Simulation summary

## a-InGaZnO (In:Ga:Zn = 1:1:4), O atom (bonded to 1 Ga and 2 Zn; 3.08 Å from the defect) at an O vacancy (charge 0; the missing O was bonded to 1 In, 1 Ga and 1 Zn; nearest metals In at 1.9 Å, Zn at 2.0 Å, Ga at 2.0 Å, Zn at 3.2 Å and Zn at 3.3 Å)
r2SCAN results
remark: such values missed their lab check; a learned potential made the glass; it may ionize in a larger cell
¹⁷O quadrupole coupling C_Q (eQV_zz/h): 5.18 MHz
electric field gradient asymmetry parameter: 0.55

## [Au(C5H7O2)(H2O)3]²⁺ dissolved in water, square planar, singlet, ligand bound by 1 C; ligand, in any protonation state: acetylacetonate
B3LYP-D4/C-PCM with no outer waters results
remark: a structure keeps a stray imaginary mode
highest normal-mode frequency (harmonic): 3769 1/cm

## pristine wurtzite ZnO(10-10), surface Zn atom (bonded to 3 O, and to N of the adsorbate; level with the adsorbate-free surface's top heavy atom; Zn-O 1.91 to 2.01 Å, Zn-adsorbate N 2.04 Å) beside the adsorbed product of the step Hf(NMe2)4 → Hf(NMe2)3* + NMe2*, coverage = 0.75/nm2
r²SCAN ΔSCF on r²SCAN+rVV10 geometries results
remark: its lab check passed, but had no case like this; its calibration, in a metal, may not carry over; the product may have lower forms
Zn 2p3/2 binding energy (referenced to the vacuum level of the adsorbate-free surface, calibrated to one measured line): 1026.08 eV

## gas-phase reaction PtF3 → PtF2 + F
a collision-limit estimate on ωB97M(2)//PBE0-D3(BJ) results
remark: not checked against measurements; spin-orbit coupling is treated only roughly
upper limit of log10 k∞ (k∞ in s⁻¹) at 200 °C: -9.4
upper limit of log10 k∞ (k∞ in s⁻¹) at 300 °C: -5.1
upper limit of log10 k∞ (k∞ in s⁻¹) at 400 °C: -2.0

## a-InGaZnO (In:Ga:Zn = 3:1:2), In atom (bonded to 5 O at 2.01 to 2.26 Å), defect-free, melt-quenched sample 4
LAK on r²SCAN geometries results
remark: such values missed their lab check, which had only other elements; a learned potential made the glass
¹¹⁵In quadrupolar coupling constant C_Q: -386 MHz

## interstitial H in a heterostructure of monoclinic HfO2(001) between Ti3AlC(001) electrodes, at interface 1, 1.8 Å away from the last atomic plane of the electrode, 7.5×10¹³ cm⁻²
r2SCAN results
remark: one site in one model; only its sign was checked against measurements
change in electron barrier height, ΔΦ_B,n (positive = higher EWF): 0.03 eV

## alpha-Ge, monovacancy, at the measured lattice, charge -1, spin 1/2, about Cs symmetry, nucleus: Ge with 4 Ge at 2.45 to 2.47 Å, 4.2 Å from the atom with the most spin, mean of 2 alike
HSE06 results
remark: probably depends on the cell's size; sensitive to the k-mesh; rough, as it's sensitive to the k-mesh; the isotropic part lacks core polarization
germanium-73 hyperfine tensor eigenvalue closest to zero: -4.40 MHz
⁷³Ge A-tensor principal component (second largest in magnitude): -4.65 MHz
germanium-73 hyperfine interaction along the principal axis of strongest coupling: -11.5 MHz

## gas-phase dissociation Ni(OH)(Me-amd)⁺ → Ni(OH)⁺ + Me-amd, Me-amd: N,N'-dimethylacetamidinato
ωB97M-V//ωB97X-D3(BJ) results
remark: not checked against measurements; a ground state's spin is unsure
ΔE_diss(0 K): 4.49 eV

## Cu9S5 (R-3m), r2SCAN structure
HSE06 + Boltzmann transport with a constant mean free path results
remark: the same calculation in r2SCAN missed its lab check; so anisotropic that a polycrystal's value can lie far from the mean
apparent charge-carrier density from the modulus of the mean Hall constant at 295 K: 0.511 ×10²² cm⁻³
μ_Hall/ℓ (T = 295 K, MFP ℓ in nm): 3.89 cm2/V·s

## adsorbed AlH on Al/Sc-terminated Al3Sc(111)
rev-vdW-DF2 results
Bader charge on the adsorbate (net): 0.35 e
work function change upon adsorption at one adsorbate per 1.16 nm²: 0.12 eV
highest adsorbate normal-mode frequency (harmonic approximation): 1857 1/cm

## gaseous RuO2I, name: iododioxoruthenium
B2GP-PLYP-D3(BJ)//ωB97X-D3(BJ) results
remark: not checked against measurements; probably a little low, as the bonds to iodine come out too short
electron affinity at the fixed neutral geometry: 2.91 eV
VDE of the anion: 3.14 eV

## α-Al2O3 (R-3c), substitutional Fe impurity at the Al site
DD-RSH-CAM results
remark: the carriers may be the host's own; a charge may not be stable; a further charge may be stable; this method missed its lab check
highest stable charge state: 3 e

## a free-standing (010) film of 4 cation layers cut from non-polar orthorhombic (Pbcn) Hf0.5Zr0.5O2, indexed on a 4.9 × 5.7 × 5.2 Å cell, Hf and Zr in alternate planes, bare
PBEsol on r²SCAN+rVV10 geometries results
remark: not checked against measurements
surface energy σ (mean of both faces): 1.29 J/m²
energy above the bulk monoclinic (P21/c) polymorph: 666.6 meV per cation
total energy of the corresponding bulk phase relative to the bulk m-phase (P21/c): 146.2 meV per cation
unsigned vacuum potential jump ΔV_vac between opposite faces: 0.15 eV

## a-SiO2 with a surface OH coverage of 4.1 per nm², reaction O-[C4H12NSi]* + HfCp(OMe)3 → O-Hf(C5H5)(OMe)2* + [C4H12NSi]OMe (HfCp(OMe)3 = (cyclopentadienyl)trimethoxohafnium) at a full inhibitor layer of bis(dimethylamino)dimethylsilane (bound by SiMe2(NMe2)2 + H* → SiC4H12N* + C2H7N; 2.1 per nm²), slab cell with a surface area of 1.45 nm²
HSE06-D3(BJ)//r²SCAN+rVV10 results
remark: not checked against measurements; an unconfirmed saddle; one patch of a glass that a learned potential made; the slab has a lower form
transition-state energy referenced to the reactants at infinite separation: 1.06 eV
activation barrier from the adsorbed state: 1.83 eV

## (10-14)-oriented CoCl2 surface, reaction Co(NMe3)* + 2 Cl* → Co vacancy + CoCl2(NMe3)(g) at a top Co atom (originally bonded to 5 Cl), A = 1.49 nm² per surface cell
RPBE//r²SCAN+rVV10 results
remark: not checked against measurements
energy change on desorption of the etch product: 0.22 eV

## gaseous IrH(PF3)4
PBE0-D3(BJ) results
electric dipole moment: 0.45 D
E_HOMO: -7.84 eV
computed HOMO–LUMO gap: 7.05 eV
zero-point vibrational correction: 134.9 kJ mol⁻¹
S⦵(298 K): 625 J/(mol K)
ω of the strongest IR band (harmonic): 873 1/cm